Within DFT-r2SCAN, V3Nb in P4/mmm (same cell size and shape as V3W) is found to have an ab-plane ρ × λ of 4.067 10⁻¹⁶ Ω m² and a product of resistivity and electron mean free path along the c direction of 3.622 10⁻¹⁶ Ω m².
WPtCu in P-6m2 (same cell size and shape as NbPtCu) was studied in DFT-PBEsol, where its ab-plane ρ × λ equals 15.86 10⁻¹⁶ Ω m² and its product of resistivity and electron mean free path along the c direction equals 7.099 10⁻¹⁶ Ω m².
ordered Ba0.5Sr0.5 in P-6m2 was studied in BLYP, where its ab-plane ρ × λ equals 41.71 10⁻¹⁶ Ω m² and its product of resistivity and electron mean free path along the c direction equals 36.28 10⁻¹⁶ Ω m².
Ca2Ni in I4/mcm was studied in DFT-PBEsol, where its ab-plane ρ × λ equals 23.52 10⁻¹⁶ Ω m², its product of resistivity and electron mean free path along the c direction equals 16.00 10⁻¹⁶ Ω m², its Voigt-Reuss-Hill Poisson ratio ν_VRH equals 0.290, its polycrystalline longitudinal elastic wave velocity vl equals 4.488 km/s, its polycrystalline transverse sound velocity equals 2.438 km/s and its θD^el equals 277.8 K.
TaCu in P-6m2 was studied in r2SCAN+D3(BJ)-ATM, where its ab-plane ρ × λ equals 9.645 10⁻¹⁶ Ω m² and its product of resistivity and electron mean free path along the c direction equals 10.24 10⁻¹⁶ Ω m².
Ta2Nb3Ge in R-3m was studied in DFT-PBEsol, where its ab-plane ρ × λ equals 11.72 10⁻¹⁶ Ω m², its product of resistivity and electron mean free path along the c direction equals 12.57 10⁻¹⁶ Ω m², its Voigt-Reuss-Hill Poisson ratio ν_VRH equals 0.353, its polycrystalline longitudinal elastic wave velocity vl equals 4.856 km/s, its polycrystalline transverse sound velocity equals 2.312 km/s and its θD^el equals 298.9 K.
Within AM05, hcp elemental gallium is found to have an ab-plane ρ × λ of 5.215 10⁻¹⁶ Ω m² and a product of resistivity and electron mean free path along the c direction of 5.119 10⁻¹⁶ Ω m².
ZrAuZn2 in P4/mmm was studied in DFT-r2SCAN, where its ab-plane ρ × λ equals 7.174 10⁻¹⁶ Ω m² and its product of resistivity and electron mean free path along the c direction equals 15.19 10⁻¹⁶ Ω m².
Within DFT-PBEsol, Zn2InN in R-3m is found to have an ab-plane ρ × λ of 14.85 10⁻¹⁶ Ω m², a Voigt-Reuss-Hill Poisson ratio ν_VRH of 0.302, a polycrystalline longitudinal elastic wave velocity vl of 4.302 km/s, a polycrystalline transverse sound velocity of 2.291 km/s and a θD^el of 310.9 K.
Within DFT-r2SCAN, dihafnium nitride (Hf2N) in P-3m1 is found to have an ab-plane ρ × λ of 12.46 10⁻¹⁶ Ω m² and a product of resistivity and electron mean free path along the c direction of 10.94 10⁻¹⁶ Ω m².
Within BEEF-vdW, Mo2Ge in I4/mmm is found to have an ab-plane ρ × λ of 9.637 10⁻¹⁶ Ω m² and a product of resistivity and electron mean free path along the c direction of 9.605 10⁻¹⁶ Ω m².
Within DFT-PBEsol, BaMgCd in P-6m2 (on the lattice of BaMgAg) is found to have an ab-plane ρ × λ of 16.29 10⁻¹⁶ Ω m² and a product of resistivity and electron mean free path along the c direction of 14.32 10⁻¹⁶ Ω m².
Ti2PtAuIn2 in P-6m2 was studied in DFT-PBEsol, where its ab-plane ρ × λ equals 25.77 10⁻¹⁶ Ω m², its product of resistivity and electron mean free path along the c direction equals 4.866 10⁻¹⁶ Ω m², its Voigt-Reuss-Hill Poisson ratio ν_VRH equals 0.359, its polycrystalline longitudinal elastic wave velocity vl equals 4.246 km/s, its polycrystalline transverse sound velocity equals 1.990 km/s and its θD^el equals 257.0 K.
Within DFT-r2SCAN, CaLa2Mg in P4/mmm (same cell size and shape as CaLa2Zn) is found to have an ab-plane ρ × λ of 24.95 10⁻¹⁶ Ω m² and a product of resistivity and electron mean free path along the c direction of 23.54 10⁻¹⁶ Ω m².
Within DFT-r2SCAN, Mo2Cu in I4/mmm is found to have an ab-plane ρ × λ of 7.192 10⁻¹⁶ Ω m² and a product of resistivity and electron mean free path along the c direction of 10.31 10⁻¹⁶ Ω m².
V2Ir3Si in P4/mmm was studied in DFT-PBEsol, where its ab-plane ρ × λ equals 7.944 10⁻¹⁶ Ω m², its product of resistivity and electron mean free path along the c direction equals 14.91 10⁻¹⁶ Ω m², its Voigt-Reuss-Hill Poisson ratio ν_VRH equals 0.279, its polycrystalline longitudinal elastic wave velocity vl equals 5.799 km/s, its polycrystalline transverse sound velocity equals 3.209 km/s and its θD^el equals 449.7 K.